Calculated properties

formula	symmetry	case	functional	remark	result
ThCu4Cd	F-43m	-	RPBE	-	adsorption energy of C by RPBE 2.24 eV
(111)-oriented Fe₃Si surface	Pm3̄m	-	RPBE	-	adsorption energy of C by RPBE 2.36 eV; adsorption energy of O by RPBE -0.13 eV; adsorption energy of C less that of O by RPBE 2.49 eV
Pt2Si	I4/mmm	(001) surface	RPBE	-	adsorption energy of C by RPBE 3.39 eV
Pd13Be11Al2	Cmmm	(010) surface	RPBE	-	adsorption energy of C by RPBE 4.31 eV; adsorption energy of CH3 by RPBE 0.79 eV; adsorption energy of C less that of CH3 by RPBE 3.52 eV
(311)-oriented AgCu₄Th surface	F4̄3m	-	RPBE	-	adsorption energy of C by RPBE 2.45 eV
(101)-oriented TiNiSi-type SnPtLa surface	-	-	RPBE	-	adsorption energy of C by RPBE 3.05 eV; adsorption energy of CH3 by RPBE 0.83 eV; adsorption energy of C less that of CH3 by RPBE 2.22 eV
(0001)-oriented Ni₄Nb₃P₄S₄ surface	R3m	slab: large	RPBE	-	adsorption energy of C by RPBE 4.14 eV; adsorption energy of CH3 by RPBE 0.43 eV; adsorption energy of C less that of CH3 by RPBE 3.71 eV
ZrGa₅ZnN₇	P2₁	-	RPBE	+2.20 eV on another face	adsorption energy of C by RPBE 3.27 eV
(0001)-oriented PtNb₂Se₆ surface	P3̄m1	-	RPBE	-	adsorption energy of C by RPBE 3.38 eV; adsorption energy of CH3 by RPBE 1.07 eV; adsorption energy of C less that of CH3 by RPBE 2.31 eV
(001)-oriented AuAgPt₄ surface	C2/m	-	RPBE	-	adsorption energy of C by RPBE 4.51 eV; adsorption energy of CH3 by RPBE 1.18 eV; adsorption energy of C less that of CH3 by RPBE 3.32 eV
NiGaGe	F-43m	(111) surface, slab: large	RPBE	-	adsorption energy of C by RPBE 3.57 eV; adsorption energy of CH3 by RPBE 0.58 eV; adsorption energy of C less that of CH3 by RPBE 2.99 eV
(010)-oriented Rh₄SrBaAs₄ surface	Cmmm	-	RPBE	-	adsorption energy of C by RPBE 3.52 eV; adsorption energy of CH3 by RPBE 0.49 eV; adsorption energy of C less that of CH3 by RPBE 3.03 eV